scalar-relativistic LDA predicts that a pair of neutral He and N atoms in vacuum (pair energy minus the sum of the isolated-atom energies, lowest state found) (remark: not checked against measurements) has an E_int at R = 0.05 Å of 3042.5 eV, an E_int at R = 0.07 Å of 1969.7 eV, an E_int at R = 0.1 Å of 1207.8 eV, an E_int at R = 0.125 Å of 872.9 eV, an E_int at R = 0.15 Å of 659.4 eV and an E_int at R = 0.2 Å of 405.4 eV.

scalar-relativistic ωB97M-V gives a pair of neutral Zn and La atoms in vacuum (pair energy minus the sum of the isolated-atom energies, lowest state found) (remark: not checked against measurements) an E_int at R = 0.7 Å of 771.3 eV, an E_int at R = 0.8 Å of 458.9 eV, an E_int at R = 0.9 Å of 276.2 eV, an E_int at R = 1 Å of 171.8 eV, an E_int at R = 1.1 Å of 111.0 eV and an E_int at R = 1.2 Å of 73.76 eV.

scalar-relativistic PBE0 gives a pair of neutral O and Au atoms in vacuum (pair energy minus the sum of the isolated-atom energies, lowest state found) (remark: not checked against measurements) an E_int at R = 0.2 Å of 9865.1 eV, an E_int at R = 0.25 Å of 6103.5 eV, an E_int at R = 0.3 Å of 3949.3 eV, an E_int at R = 0.35 Å of 2643.4 eV, an E_int at R = 0.4 Å of 1838.4 eV and an E_int at R = 0.45 Å of 1318.3 eV.

scalar-relativistic ωB97M-V predicts that an isolated pair of neutral Be and Ne atoms (lowest electronic state found, relative to the separate atoms) (remark: not checked against measurements) has an E_int at R = 0.6 Å of 81.87 eV, an E_int at R = 0.7 Å of 46.21 eV, an E_int at R = 0.8 Å of 26.37 eV, an E_int at R = 0.9 Å of 15.36 eV, an E_int at R = 1 Å of 9.224 eV and an E_int at R = 1.1 Å of 5.790 eV.

scalar-relativistic Hartree-Fock gives a pair of neutral Ar and Cr atoms in vacuum (pair energy minus the sum of the isolated-atom energies, lowest state found) (remark: not checked against measurements) an E_int at R = 0.5 Å of 885.6 eV, an E_int at R = 0.6 Å of 524.2 eV, an E_int at R = 0.7 Å of 313.9 eV, an E_int at R = 0.8 Å of 189.9 eV, an E_int at R = 0.9 Å of 121.6 eV and an E_int at R = 1 Å of 82.59 eV.

scalar-relativistic PBE0 predicts that a pair of neutral Ne and Cs atoms in vacuum (pair energy minus the sum of the isolated-atom energies, lowest state found) (remark: not checked against measurements) has an E_int at R = 3.25 Å of 0.043 eV.

scalar-relativistic r2SCAN gives an isolated pair of neutral As and Sb atoms (lowest electronic state found, relative to the separate atoms) (remark: not checked against measurements) an E_int at R = 0.3 Å of 10076.7 eV, an E_int at R = 0.35 Å of 6813.6 eV, an E_int at R = 0.4 Å of 4816.6 eV, an E_int at R = 0.45 Å of 3392.9 eV, an E_int at R = 0.5 Å of 2438.7 eV and an E_int at R = 0.6 Å of 1367.7 eV.

scalar-relativistic MP2 predicts that a pair of neutral Cd and Pt atoms in vacuum (pair energy minus the sum of the isolated-atom energies, lowest state found) (remark: not checked against measurements) has an E_int at R = 0.9 Å of 466.1 eV and an E_int at R = 1 Å of 294.9 eV.